Calculated properties

When Ba1 Cu1 Lu1 Se3 (Cmcm) is calculated with r2SCAN+rVV10, the barium electric field gradient (Vzz) is -1.46 ×10²¹ V/m², the barium electric field gradient (EFG) asymmetry parameter is 0.19, the unsigned quadrupole coupling constant (QCC) of Ba is 8.30 MHz, the highest NQR transition frequency for Ba is 4.18 MHz, the lutetium electric field gradient (Vzz) is 2.74 ×10²¹ V/m² and the lutetium electric field gradient (EFG) asymmetry parameter is 0.29.

When ZrPtIn (P-62c) is calculated with r²SCAN, the zirconium electric field gradient (Vzz) is 5.24 ×10²¹ V/m², the zirconium electric field gradient (EFG) asymmetry parameter is 0.78, the unsigned quadrupole coupling constant (QCC) of Zr is 22.3 MHz, the highest NQR transition frequency for Zr is 6.12 MHz, the indium electric field gradient (Vzz) is 6.58 ×10²¹ V/m² and the indium electric field gradient (EFG) asymmetry parameter is 0.50.

When C20H12AgN3O3 (P-1) is calculated with r2SCAN+rVV10, the silver electric field gradient (Vzz) is -15.7 ×10²¹ V/m² and the silver electric field gradient (EFG) asymmetry parameter is 0.73.

We ran r²SCAN on Cu1 Si3 Y1 (P2/m) and found that its yttrium electric field gradient (Vzz) is 0.89 ×10²¹ V/m², its yttrium electric field gradient (EFG) asymmetry parameter is 0.26, its copper electric field gradient (Vzz) is 1.10 ×10²¹ V/m², its copper electric field gradient (EFG) asymmetry parameter is 0.48, its unsigned quadrupole coupling constant (QCC) of Cu is 5.86 MHz and its highest NQR transition frequency for Cu is 3.04 MHz.

When CaAg3Ge2 (Immm) is calculated with r²SCAN, the calcium electric field gradient (Vzz) is -0.97 ×10²¹ V/m², the calcium electric field gradient (EFG) asymmetry parameter is 0.60, the unsigned quadrupole coupling constant (QCC) of Ca is 0.953 MHz and the highest NQR transition frequency for Ca is 0.196 MHz.

We ran r²SCAN on SrMg6Cu2 (P4/mmm) and found that its strontium electric field gradient (Vzz) is 2.93 ×10²¹ V/m², its strontium electric field gradient (EFG) asymmetry parameter is 0.00, its unsigned quadrupole coupling constant (QCC) of Sr is 21.6 MHz, its highest NQR transition frequency for Sr is 3.61 MHz, its copper electric field gradient (Vzz) is -1.78 ×10²¹ V/m² and its copper electric field gradient (EFG) asymmetry parameter is 0.00.

When In1 Mo2 O8 Y1 (P-3m1) is calculated with r2SCAN+U, the molybdenum electric field gradient (Vzz) is 0.94 ×10²¹ V/m², the molybdenum electric field gradient (EFG) asymmetry parameter is 0.00, the unsigned quadrupole coupling constant (QCC) of Mo is 0.497 MHz and the highest NQR transition frequency for Mo is 0.149 MHz.

We ran r²SCAN on Bi2 Hf3 Ni4 Sb2 (I-42m) and found that its nickel electric field gradient (Vzz) is -2.78 ×10²¹ V/m², its nickel electric field gradient (EFG) asymmetry parameter is 0.60, its unsigned quadrupole coupling constant (QCC) of Ni is 10.9 MHz, its highest NQR transition frequency for Ni is 5.76 MHz, its bismuth electric field gradient (Vzz) is -24.2 ×10²¹ V/m² and its bismuth electric field gradient (EFG) asymmetry parameter is 0.32.

We ran r2SCAN+rVV10 on Br1 Cs1 Hg2 S2 (Pmmn) and found that its cesium electric field gradient (Vzz) is -6.38 ×10²¹ V/m², its cesium electric field gradient (EFG) asymmetry parameter is 0.83, its unsigned quadrupole coupling constant (QCC) of Cs is 0.529 MHz, its highest NQR transition frequency for Cs is 0.105 MHz, its bromine electric field gradient (Vzz) is 3.56 ×10²¹ V/m² and its bromine electric field gradient (EFG) asymmetry parameter is 0.21.

We ran r²SCAN on VPd7 (I4/mmm) and found that its vanadium electric field gradient (Vzz) is -1.31 ×10²¹ V/m², its vanadium electric field gradient (EFG) asymmetry parameter is 0.26, its unsigned quadrupole coupling constant (QCC) of V is 1.64 MHz and its highest NQR transition frequency for V is 0.349 MHz.

We ran r²SCAN on Sc2RhPd (P4/mmm) and found that its scandium electric field gradient (Vzz) is -0.59 ×10²¹ V/m², its scandium electric field gradient (EFG) asymmetry parameter is 0.00, its unsigned quadrupole coupling constant (QCC) of Sc is 3.13 MHz, its highest NQR transition frequency for Sc is 0.670 MHz, its rhodium electric field gradient (Vzz) is 1.55 ×10²¹ V/m² and its rhodium electric field gradient (EFG) asymmetry parameter is 0.00.

We ran r²SCAN on P1 Sc1 Se1 (P4/nmm) and found that its selenium electric field gradient (Vzz) is -0.93 ×10²¹ V/m² and its selenium electric field gradient (EFG) asymmetry parameter is 0.00.

When As2 La1 Ti1 (R-3m) is calculated with r²SCAN, the lanthanum electric field gradient (Vzz) is -0.07 ×10²¹ V/m², the lanthanum electric field gradient (EFG) asymmetry parameter is 0.00, the unsigned quadrupole coupling constant (QCC) of La is 0.365 MHz, the highest NQR transition frequency for La is 0.078 MHz, the titanium electric field gradient (Vzz) is -1.21 ×10²¹ V/m² and the titanium electric field gradient (EFG) asymmetry parameter is 0.00.

We ran r²SCAN on Ca6IrZn2 (P21/c) and found that its zinc electric field gradient (Vzz) is 2.03 ×10²¹ V/m², its zinc electric field gradient (EFG) asymmetry parameter is 0.87, its unsigned quadrupole coupling constant (QCC) of Zn is 5.99 MHz and its highest NQR transition frequency for Zn is 1.62 MHz.

We ran r²SCAN on Pd6InAs (P4/mmm) and found that its indium electric field gradient (Vzz) is 1.48 ×10²¹ V/m², its indium electric field gradient (EFG) asymmetry parameter is 0.00, its unsigned quadrupole coupling constant (QCC) of In is 27.7 MHz, its highest NQR transition frequency for In is 4.62 MHz, its arsenic electric field gradient (Vzz) is -0.92 ×10²¹ V/m² and its arsenic electric field gradient (EFG) asymmetry parameter is 0.00.

We ran r2SCAN+U+rVV10 on Br2 Cl5 K3 Mn2 (I4/mmm) and found that its manganese electric field gradient (Vzz) is -0.38 ×10²¹ V/m², its manganese electric field gradient (EFG) asymmetry parameter is 0.00, its unsigned quadrupole coupling constant (QCC) of Mn is 3.06 MHz, its highest NQR transition frequency for Mn is 0.918 MHz, its bromine electric field gradient (Vzz) is 11.1 ×10²¹ V/m² and its bromine electric field gradient (EFG) asymmetry parameter is 0.00.

We ran r²SCAN on Ag1 Ca2 Rh5 Si2 (P4/mbm) and found that its calcium electric field gradient (Vzz) is 2.67 ×10²¹ V/m², its calcium electric field gradient (EFG) asymmetry parameter is 0.85, its unsigned quadrupole coupling constant (QCC) of Ca is 2.64 MHz, its highest NQR transition frequency for Ca is 0.522 MHz, its silver electric field gradient (Vzz) is -1.10 ×10²¹ V/m² and its silver electric field gradient (EFG) asymmetry parameter is 0.00.

We ran r²SCAN on Cu1 Ti1 Zn2 (P4/mmm) and found that its titanium electric field gradient (Vzz) is 1.51 ×10²¹ V/m², its titanium electric field gradient (EFG) asymmetry parameter is 0.00, its unsigned quadrupole coupling constant (QCC) of Ti is 9.04 MHz, its highest NQR transition frequency for Ti is 1.94 MHz, its copper electric field gradient (Vzz) is 0.59 ×10²¹ V/m² and its copper electric field gradient (EFG) asymmetry parameter is 0.00.

When Zr3RuB7 (Cmcm) is calculated with r²SCAN, the ruthenium electric field gradient (Vzz) is -1.83 ×10²¹ V/m², the ruthenium electric field gradient (EFG) asymmetry parameter is 0.28, the unsigned quadrupole coupling constant (QCC) of Ru is 20.4 MHz and the highest NQR transition frequency for Ru is 6.03 MHz.

We ran r2SCAN+U+rVV10 on Cl6 In1 K1 V1 (P-31c) and found that its potassium electric field gradient (Vzz) is -0.95 ×10²¹ V/m², its potassium electric field gradient (EFG) asymmetry parameter is 0.00, its unsigned quadrupole coupling constant (QCC) of K is 1.38 MHz, its highest NQR transition frequency for K is 0.690 MHz, its indium electric field gradient (Vzz) is 0.93 ×10²¹ V/m² and its indium electric field gradient (EFG) asymmetry parameter is 0.03.

We ran r2SCAN+rVV10 on Ag4 Bi3 Sn1 Sr2 (P-4m2) and found that its strontium electric field gradient (Vzz) is 1.86 ×10²¹ V/m², its strontium electric field gradient (EFG) asymmetry parameter is 0.36, its unsigned quadrupole coupling constant (QCC) of Sr is 13.7 MHz, its highest NQR transition frequency for Sr is 2.26 MHz, its tin electric field gradient (Vzz) is -19.3 ×10²¹ V/m² and its tin electric field gradient (EFG) asymmetry parameter is 0.00.

We ran r²SCAN on Cu1 Hf1 Na1 S2 Se1 (Cmcm) and found that its sodium electric field gradient (Vzz) is 0.30 ×10²¹ V/m², its sodium electric field gradient (EFG) asymmetry parameter is 0.04, its unsigned quadrupole coupling constant (QCC) of Na is 0.758 MHz, its highest NQR transition frequency for Na is 0.379 MHz, its copper electric field gradient (Vzz) is 1.29 ×10²¹ V/m² and its copper electric field gradient (EFG) asymmetry parameter is 0.37.

When Bi1 Eu1 Na3 P2 Sr2 (Amm2) is calculated with r2SCAN+rVV10, the strontium electric field gradient (Vzz) is 6.27 ×10²¹ V/m², the strontium electric field gradient (EFG) asymmetry parameter is 0.10, the unsigned quadrupole coupling constant (QCC) of Sr is 46.2 MHz, the highest NQR transition frequency for Sr is 7.70 MHz, the europium electric field gradient (Vzz) is 14.0 ×10²¹ V/m² and the europium electric field gradient (EFG) asymmetry parameter is 0.09.

We ran r²SCAN on Ag1 In1 Sc1 (P63/mmc) and found that its scandium electric field gradient (Vzz) is -2.58 ×10²¹ V/m², its scandium electric field gradient (EFG) asymmetry parameter is 0.00, its unsigned quadrupole coupling constant (QCC) of Sc is 13.7 MHz, its highest NQR transition frequency for Sc is 2.95 MHz, its silver electric field gradient (Vzz) is 8.26 ×10²¹ V/m² and its silver electric field gradient (EFG) asymmetry parameter is 0.00.

When Ag1 Sc1 Te2 (P-4m2) is calculated with r2SCAN+rVV10, the tellurium electric field gradient (Vzz) is 17.8 ×10²¹ V/m² and the tellurium electric field gradient (EFG) asymmetry parameter is 0.68.

When Fe1 Ta1 Te5 (Cmcm) is calculated with r2SCAN+rVV10, the iron electric field gradient (Vzz) is 7.80 ×10²¹ V/m², the iron electric field gradient (EFG) asymmetry parameter is 0.14, the tantalum electric field gradient (Vzz) is 3.14 ×10²¹ V/m², the tantalum electric field gradient (EFG) asymmetry parameter is 0.05, the unsigned quadrupole coupling constant (QCC) of Ta is 240 MHz and the highest NQR transition frequency for Ta is 51.5 MHz.

We ran r²SCAN on Ac1 Li1 O8 S2 (P-3m1) and found that its lithium electric field gradient (Vzz) is 0.064 ×10²¹ V/m², its lithium electric field gradient (EFG) asymmetry parameter is 0.00, its unsigned quadrupole coupling constant (QCC) of Li is 0.061 MHz, its highest NQR transition frequency for Li is 0.031 MHz, its actinium electric field gradient (Vzz) is -46.5 ×10²¹ V/m² and its actinium electric field gradient (EFG) asymmetry parameter is 0.00.

We ran r2SCAN+rVV10 on F5 H8 In1 N2 (C2/c) and found that its nitrogen electric field gradient (Vzz) is -0.22 ×10²¹ V/m², its nitrogen electric field gradient (EFG) asymmetry parameter is 0.58, its unsigned quadrupole coupling constant (QCC) of N is 0.108 MHz, its highest NQR transition frequency for N is 0.096 MHz, its indium electric field gradient (Vzz) is 7.77 ×10²¹ V/m² and its indium electric field gradient (EFG) asymmetry parameter is 0.14.

We ran r²SCAN on Ca2 Cu1 Ge4 Ir3 (P-4m2) and found that its calcium electric field gradient (Vzz) is 1.47 ×10²¹ V/m², its calcium electric field gradient (EFG) asymmetry parameter is 0.43, its unsigned quadrupole coupling constant (QCC) of Ca is 1.45 MHz, its highest NQR transition frequency for Ca is 0.305 MHz, its copper electric field gradient (Vzz) is 3.96 ×10²¹ V/m² and its copper electric field gradient (EFG) asymmetry parameter is 0.00.

We ran r²SCAN on Li4Al3Ge3O12I sodalite and found that its oxygen electric field gradient (Vzz) is 8.82 ×10²¹ V/m², its oxygen electric field gradient (EFG) asymmetry parameter is 0.50, its unsigned quadrupole coupling constant (QCC) of O is 5.46 MHz, its highest NQR transition frequency for O is 1.57 MHz and its iodine electric field gradient (Vzz) is 0.00 ×10²¹ V/m².

When Ba4 Ca1 Mo3 O12 (Immm) is calculated with r2SCAN+U, the barium electric field gradient (Vzz) is 4.39 ×10²¹ V/m², the barium electric field gradient (EFG) asymmetry parameter is 0.52, the unsigned quadrupole coupling constant (QCC) of Ba is 25.0 MHz, the highest NQR transition frequency for Ba is 13.1 MHz, the calcium electric field gradient (Vzz) is -2.47 ×10²¹ V/m² and the calcium electric field gradient (EFG) asymmetry parameter is 0.50.

We ran r2SCAN+U on Al1 Cr1 Cu2 O4 (P-3m1) and found that its copper electric field gradient (Vzz) is -7.72 ×10²¹ V/m², its copper electric field gradient (EFG) asymmetry parameter is 0.00, its unsigned quadrupole coupling constant (QCC) of Cu is 41.0 MHz, its highest NQR transition frequency for Cu is 20.5 MHz, its aluminum electric field gradient (Vzz) is 1.21 ×10²¹ V/m² and its aluminum electric field gradient (EFG) asymmetry parameter is 0.05.